crystal  symmetry  case  theory  workfunction [eV]
Ag₂Cu₃In(010) surface  Cm  thickness t = 6.1 Å  optB88-vdW  4.23